Simulation summary

1. fluorinated α-Al2O3(0001) with 10.2 F/nm², reaction AlBr* + F* + HBr(g) → AlBr2* + HF(g) at a top Al atom (originally bonded to 3 F and 3 O), after surface restructuring, in a cell of 1.37 nm²: r²SCAN+rVV10 (remark: not checked against measurements; the starting site has a lower form; the surface has many rebuilt forms, and lower ones may exist) ligand uptake energy (negative = exothermic) 0.35 eV
2. bare (10-10) face of hexagonal wurtzite ZnO, reaction Zn(OCH3)* + CH3OH(g) → Zn(OCH3)2* + H* (on O) at a top Zn atom (originally bonded to 3 O), simulation cell with a 1.34 nm² cross-section parallel to the surface: ωB97M-V//r²SCAN+rVV10 (remark: not checked against measurements; a state may be metastable) ligand uptake energy (negative = exothermic) -1.49 eV
3. HfO2(-111) (monoclinic, chlorinated surface, 9.2 Cl/nm²), reaction Hf* + Cl* + iPrOH(g) → Hf(OiPr)* + HCl(g) at a top Hf atom (originally bonded to 4 O and 3 Cl), simulation cell with a 1.31 nm² cross-section parallel to the surface: HSE06-D3(BJ)//r²SCAN+rVV10 (remark: not checked against measurements; a state may be metastable; includes the strain of a crowded layer; may include a rearrangement of the surface) ligand uptake energy (negative = exothermic) -0.26 eV
4. (100) surface of β-ZrF4, reaction ZrCl3* + F* + SiCl4(g) → ZrCl4* + SiFCl3(g) at a top Zr atom (originally bonded to 6 F), simulation cell with a 1.54 nm² cross-section parallel to the surface: rev-vdW-DF2//r²SCAN+rVV10 (remark: not checked against measurements; a state may be metastable) ligand uptake energy (negative = exothermic) 0.28 eV
5. CoCl2(10-14), reaction Co* + Cl* + HBr(g) → CoBr* + HCl(g) at a top Co atom (originally bonded to 5 Cl), simulation cell with a 1.49 nm² cross-section parallel to the surface: ωB97M-V//r²SCAN+rVV10 (remark: not checked against measurements) ligand uptake energy (negative = exothermic) -0.10 eV
6. (100) surface of β-ZrF4, reaction Zr* + F* + H(Me2amd)(g) → Zr(Me2amd)* + HF(g) (Me2amd = N,N'-dimethylacetamidinate) at a top Zr atom (originally bonded to 6 F), simulation cell with a 1.54 nm² cross-section parallel to the surface: HSE06-D3(BJ)//r²SCAN+rVV10 (remark: not checked against measurements) ligand uptake energy (negative = exothermic) -0.39 eV
7. α-AlF3(01-12) with one added AlF3 unit, reaction Al* + F* + Sn(acac)2(g) → Al(acac)* + SnF(acac)(g) at the added Al atom (originally bonded to 5 F), 1.92 nm² cell: rev-vdW-DF2//r²SCAN+rVV10 (remark: not checked against measurements; a state may be metastable) ligand uptake energy (negative = exothermic) -0.89 eV
8. fivefold-coordinated site on ScF3(100), reaction ScCl2* + F* + HCl(g) → ScCl3* + HF(g) at a top Sc atom (originally bonded to 5 F), simulation cell with a 1.62 nm² cross-section parallel to the surface: HSE06-D3(BJ)//r²SCAN+rVV10 (remark: not checked against measurements; a state may be metastable) ligand uptake energy (negative = exothermic) 0.33 eV
9. fluorinated β-Ga2O3(010), θ(F) = 11.6 nm⁻², reaction Ga* + F* + CH3COOH(g) → Ga(CH3COO)* + HF(g) at a top Ga atom (originally bonded to 3 F and 2 O), simulation cell with a 1.37 nm² cross-section parallel to the surface: rev-vdW-DF2//r²SCAN+rVV10 (remark: not checked against measurements; the surface is metastable, as it has a lower form) ligand uptake energy (negative = exothermic) -1.00 eV
10. surface-fluorinated bixbyite Y2O3(111) (F coverage: 3.1 atoms/nm²), reaction Y(hfac)* + F* + Hhfac(g) → Y(hfac)2* + HF(g) at a top Y atom (originally bonded to 3 O and 3 F), simulation cell with a 1.94 nm² cross-section parallel to the surface: rev-vdW-DF2//r²SCAN+rVV10 (remark: not checked against measurements; a state may be metastable) ligand uptake energy (negative = exothermic) -0.04 eV
11. ZnF2(110), reaction Zn(acac)* + F* + Sn(acac)2(g) → Zn(acac)2* + SnF(acac)(g) at a top Zn atom (originally bonded to 5 F), simulation cell with a 1.65 nm² cross-section parallel to the surface: ωB97M-V//r²SCAN+rVV10 (remark: not checked against measurements; a state may be metastable; crowded by its periodic images) ligand uptake energy (negative = exothermic) 0.09 eV
12. LaF3(0001), reaction La* + DME(g) → La(DME)* (DME = 1,2-dimethoxyethane) at a top La atom (originally bonded to 9 F), simulation cell with a 1.33 nm² cross-section parallel to the surface: r²SCAN+rVV10 (remark: not checked against measurements) ligand uptake energy (negative = exothermic) -1.22 eV
13. SrF2(111), reaction Sr* + F* + Sn(acac)2(g) → Sr(acac)* + SnF(acac)(g) at a top Sr atom (originally bonded to 7 F), 1.29 nm² cell: ωB97M-V//r²SCAN+rVV10 (remark: not checked against measurements) ligand uptake energy (negative = exothermic) 0.18 eV
14. fluorinated (-111) facet of m-HfO2 carrying 18.3 F per square nanometre, reaction Hf(hfac)3* + F* + Hhfac(g) → Hf(hfac)4* + HF(g) at a top Hf atom (originally bonded to already come out onto the surface, 6.3 Å from its site, and has 6 F), after surface restructuring, in a cell of 1.31 nm²: RPBE//r²SCAN+rVV10 (remark: not checked against measurements; crowded by its periodic images; the surface has many rebuilt forms, and lower ones may exist; the surface is metastable, as it has a lower form) ligand uptake energy (negative = exothermic) 1.35 eV
15. β-Si3N4(0001) surface terminated with 6.0 F and 6.0 NH per nm², reaction Si* + F* + CH4(g) → Si(CH3)* + HF(g) at a top Si atom (originally bonded to 3 N and 1 F), simulation cell with a 1.50 nm² cross-section parallel to the surface: r²SCAN+rVV10 (remark: not checked against measurements) ligand uptake energy (negative = exothermic) 1.79 eV
16. YF3(010), reaction Y* + F* + CH4(g) → Y(CH3)* + HF(g) at a top Y atom (originally bonded to 8 F), simulation cell with a 1.66 nm² cross-section parallel to the surface: r²SCAN+rVV10 (remark: not checked against measurements) ligand uptake energy (negative = exothermic) 2.97 eV
17. fluorinated bixbyite In2O3(111), with 3.4 F per nm², reaction In(NH3)* + NH3(g) → In(NH3)2* at a top In atom (originally bonded to 3 O and 3 F), 1.78 nm² cell: rev-vdW-DF2//r²SCAN+rVV10 (remark: not checked against measurements; a state may be metastable) ligand uptake energy (negative = exothermic) 0.87 eV
18. bare anatase TiO2(101), reaction Ti(acac)3* + Hacac(g) → Ti(acac)4* + H* (on O) at a top Ti atom (originally bonded to 5 O), 1.55 nm² cell: ωB97M-V//r²SCAN+rVV10 (remark: not checked against measurements; a state may be metastable; crowded by its periodic images) ligand uptake energy (negative = exothermic) -1.05 eV
19. HfF4 in the amorphous phase, reaction Hf(NH3)* + NH3(g) → Hf(NH3)2* at a top Hf atom (originally bonded to 6 F), simulation cell with a 1.39 nm² cross-section parallel to the surface: RPBE//r²SCAN+rVV10 (remark: not checked against measurements; one site of one small amorphous model) ligand uptake energy (negative = exothermic) -0.41 eV
20. MnO(100) at zero adsorbate coverage, reaction Mn* + Hacac(g) → Mn(acac)* + H* (on O) at a top Mn atom (originally bonded to 5 O), simulation cell with a 1.35 nm² cross-section parallel to the surface: HSE06-D3(BJ)//r²SCAN+rVV10 (remark: not checked against measurements) ligand uptake energy (negative = exothermic) -1.48 eV
21. fivefold-coordinated site on GaF3(01-12), reaction Ga* + F* + Si(CH3)3(OCH3)(g) → Ga(OCH3)* + SiF(CH3)3(g) at a top Ga atom (originally bonded to 5 F), simulation cell with a 2.01 nm² cross-section parallel to the surface: HSE06-D3(BJ)//r²SCAN+rVV10 (remark: not checked against measurements) ligand uptake energy (negative = exothermic) -0.74 eV
22. Co(0001) with an adatom, reaction Co* + H(Me2amd)(g) → Co(Me2amd)* + 0.5 H2(g) (Me2amd = N,N'-dimethylacetamidinate) at the added Co atom (originally bonded to 3 Co), 1.31 nm² cell: r²SCAN+rVV10 (remark: not checked against measurements; a state may be metastable) ligand uptake energy (negative = exothermic) -1.79 eV